Computed values

With DFT-r2SCAN, we obtain for orthorhombic W2IrNi (Pmm2) (uniaxial strain ε = -1.5% along [100]) a maximum first-shell W–neighbour separation r_max of 2.816 Å and a mean transverse strain ε_trans of 0.385 %.
With DFT-r2SCAN, we obtain for orthorhombic WAl2 (Cmcm) (under an applied pressure of 1.5 GPa) a maximum first-shell W–neighbour separation r_max of 3.111 Å and a change in cell volume of -0.865 %.
Calculations on monoclinic ZrW2S5Se (Cm) (under biaxial strain of +0.75% in the (001) plane) with r2SCAN+rVV10 yield a maximum first-shell W–neighbour separation r_max of 2.819 Å and an ε⊥ (normal to the (001) plane) of -0.414 %.
With r2SCAN+rVV10, we obtain for WTiMo2Te8 (Pmm2) (at 1 GPa) a maximum first-shell W–neighbour separation r_max of 2.724 Å and a change in cell volume of -2.838 %.